DFT (r2SCAN) gives AlB7N8 (space group P3m1) (+0.5% biaxial strain in the (0001) plane) a lowest optical phonon at the zone centre (negative if imaginary) of 135.5 cm⁻¹, a mean lattice thermal conductivity at 300 K of 235.2 W/(m K), a lattice thermal conductivity across the c axis at 300 K of 297.9 W/(m K), a lattice thermal conductivity along the c axis at 300 K of 109.8 W/(m K) and a mean lattice thermal conductivity at 300 K with a single isotope of each element of 312.5 W/(m K). DFT (r2SCAN) predicts that TaVWRu (space group P4mm) (-1.5% uniaxial strain along [110]) has a lowest optical phonon at the zone centre (negative if imaginary) of 119.5 cm⁻¹. SevenNet-l3i5 (machine-learned potential) gives BaSr₃S₄ (space group P4/mmm, no. 123) a lowest optical phonon at the zone centre (negative if imaginary) of 48.59 cm⁻¹. hybrid DFT (HSE06) gives Ni₂In₃ (space group P3̄m1, no. 164) ((112̄0) biaxial strain, ε = +2%) a lowest optical phonon at the zone centre (negative if imaginary) of 103.2 cm⁻¹. GFN1-xTB (tight binding) predicts that SnSi6C (space group Pm) (-0.75% biaxial strain in the (100) plane) has a lowest optical phonon at the zone centre (negative if imaginary) of 33.37 cm⁻¹. DFT-PBEsol predicts that YSc₃O₈ (space group Cm, no. 8) ((010) biaxial strain, ε = +0.8%) has a lowest optical phonon at the zone centre (negative if imaginary) of 145.3 cm⁻¹, a mean electronic relative permittivity of 4.737 and a long-wavelength refractive index (mean over directions) of 2.176. DFT (r2SCAN) gives orthorhombic InVO₄ a lowest optical phonon at the zone centre (negative if imaginary) of 107.7 cm⁻¹, a mean lattice thermal conductivity at 300 K of 11.79 W/(m K) and a mean lattice thermal conductivity at 300 K with a single isotope of each element of 11.81 W/(m K). DFT-PBEsol predicts that Ga₂AlN₂P (space group Imm2, no. 44) ((100) biaxial strain, ε = +0.5%) has a lowest optical phonon at the zone centre (negative if imaginary) of 149.4 cm⁻¹. PET-MAD-S 1.6 (machine-learned potential) gives Hg₃WN₄ (space group I4̄2m, no. 121) a lowest optical phonon at the zone centre (negative if imaginary) of 36.12 cm⁻¹. DFT (r2SCAN) predicts that AlB3N4 (space group P-4m2) (+1.5% uniaxial strain along [110]) has a lowest optical phonon at the zone centre (negative if imaginary) of 293.1 cm⁻¹, a mean lattice thermal conductivity at 300 K of 215.4 W/(m K), a lattice thermal conductivity across the c axis at 300 K of 252.4 W/(m K), a lattice thermal conductivity along the c axis at 300 K of 141.4 W/(m K) and a mean lattice thermal conductivity at 300 K with a single isotope of each element of 241.7 W/(m K). DFT (r2SCAN) predicts that Na₃AgTe (space group P6₃/m, no. 176) has a lowest optical phonon at the zone centre (negative if imaginary) of -33.38 cm⁻¹. PET-MAD-S 1.6 (machine-learned potential) predicts that CaRh₂AlSi (space group I4mm, no. 107) (pressure: 5 GPa) has a lowest optical phonon at the zone centre (negative if imaginary) of 172.5 cm⁻¹.